With PBE-D4, we obtain for ATO-type SiO2 at 330 K and 4 bar (Xe alone) a migration barrier through the crystal of 0.599 RT and a log10 KH (KH in mmol/g/bar) of 2.13.